We ran r2SCAN on orthorhombic MgCoGe (space group Pnma) and found that its density is 5.84 g/cm³, its cohesive energy is 3.63 eV/atom and its states at Fermi level is 0.367 per eV per atom. We ran r2SCAN on monoclinic Zn$_2$WO$_5$ (space group C2/m) (spin-unpolarized) and found that its formation energy is -1.94 eV/atom. When triclinic Zr$_2$AlSb$_2$ (space group P1) is calculated with r2SCAN+rVV10, the energy above competing phases is 38 meV/atom, the cohesive energy is 4.95 eV/atom and the states at Fermi level is 0.38 per eV per atom. We ran r2SCAN on tetragonal FeCoPt$_2$ (space group I4/mmm) and found that its magnetic moment is 1.50 μB/atom. We ran HSE06 on orthorhombic Ac$_5$Ge$_8$ (space group Ama2) and found that its calculated band gap is 0.00 eV. We ran r2SCAN+rVV10 on the (0001) surface of PdO2 (space group P-3m1) and found that its surface energy is 0.24 J/m2. When TaCrRu2 (space group Fm-3m) is calculated with r2SCAN, the volume is 14.7 Å³/atom. We ran r2SCAN+rVV10 on monoclinic In$_2$SbSe$_5$ (space group Pm) (spin-unpolarized) and found that its formation energy is -0.48 eV/atom. We ran r2SCAN+rVV10 on monoclinic ScIn$_3$S$_6$ (space group Pm) and found that its formation energy is -1.08 eV/atom. When tetragonal Gd$_2$MoO$_5$ (space group I4/m) is calculated with r2SCAN, the density is 7.45 g/cm³ and the cohesive energy is 6.56 eV/atom. We ran r2SCAN+rVV10 on orthorhombic ordered Ba$_{0.5}$Sr$_{0.5}$AuAs (space group Pmma) and found that its magnetic moment is 0.00 μB/atom. We ran r2SCAN on monoclinic Mg$_2$CrAu (space group P2$_1$/m) and found that its magnetic moment is 0.00 μB/atom. We ran HSE06 on monoclinic Fe$_2$O(AsO$_4$) (space group C2/c) and found that its magnetic moment is 0.00 μB/atom. We ran r2SCAN on the rhombohedral Sr$_4$Ru$_2$WO$_{12}$ (0001) surface (space group R$\bar{3}$) and found that its ionization potential is 4.38 eV. When triclinic Na$_4$NbO$_5$ (space group P$\bar{1}$) is calculated with r2SCAN (remark: the magnetic order is undecided), the magnetic moment is 0.10 μB/atom. When monoclinic SiB$_5$C (space group Cm) is calculated with r2SCAN, the shear modulus is 205 GPa and the Young's modulus is 465 GPa. We ran r2SCAN on Sc2TiAl (space group P3m1) and found that its volume is 20.3 Å³/atom. We ran HSE06 on monoclinic Cs$_2$CdSe$_3$ (space group Cc) and found that its calculated least direct gap is 2.71 eV and its calculated band gap with spin-orbit coupling is 2.32 eV. When tetragonal ordered NbMoMn$_4$In$_{0.5}$Al$_{0.5}$Sn (space group P4/mmm) is calculated with r2SCAN, the shear modulus is 52 GPa and the Young's modulus is 136 GPa. When the (100) surface of La2HfO5 (space group P21/c) is calculated with r2SCAN, the surface energy is 1.18 J/m2. We ran r2SCAN+U on LiFeO2 (space group Pna21) and found that its largest altermagnetic splitting is 0.18 eV, its mean altermagnetic splitting is 0.019 eV and its lead of the best altermagnetic order over the best other is 49.2 meV per magnetic atom. We ran r2SCAN on tetragonal MnScN$_2$ (space group P4/nmm) and found that its volume is 10.4 Å³/atom. When tetragonal ordered AgGa$_{0.5}$Al$_{0.5}$Te$_2$ (space group I$\bar{4}$) is calculated with r2SCAN+rVV10, the magnetic moment is 0.00 μB/atom. We ran r2SCAN on rhombohedral WRe$_2$CN (space group R3m) and found that its volume is 11.0 Å³/atom. When monoclinic SrFeVO$_5$ (space group C2/c) is calculated with r2SCAN+U, the largest atomic moment is 3.80 μB, the magnetisation is 0.00 T and the lead of parallel spins over the best other order is -164.5 meV per magnetic atom. We ran HSE06 on monoclinic Al$_2$VO$_4$ (space group C2) and found that its formation energy is -2.94 eV/atom. When orthorhombic MgFeAl$_2$ (space group Cmcm) (double counting: fixed, bands: pbesol, kelvin: 600) is calculated with PBEsol+DMFT at 600 K with a fixed double counting, paramagnetic, the paramagnet's gap by DMFT is 0.0 eV, the mass enhancement by DMFT is 2.11, the electronic heat capacity coefficient γ by DMFT, per formula unit is 14.4 mJ/(mol K²), the paramagnet's largest lasting local moment along one axis by DMFT is 0.77 μB and the largest instantaneous local moment along one axis by DMFT is 1.79 μB. When the (130) surface of Hf3TaGaSi (space group C2) is calculated with r2SCAN, the surface energy is 2.33 J/m2. We ran r2SCAN+rVV10 on NbVO4F2 (space group P21) and found that its formation energy is -2.84 eV/atom. When orthorhombic Ir$_2$S$_3$ (iridium(III) sulfide) (space group Pbcn) (spin-unpolarized) is calculated with r2SCAN+rVV10, the formation energy is -0.52 eV/atom. Experiment gives Ir2S3 (Pbcn) a formation enthalpy of -234 kJ/mol. When trigonal Sc$_4$MgSi$_2$ (space group P31m) is calculated with r2SCAN (remark: the magnetic order is undecided), the magnetic moment is 0.18 μB/atom. We ran r2SCAN+U+rVV10 on trigonal WSeF$_2$ (space group P3) and found that its formation energy is -1.72 eV/atom.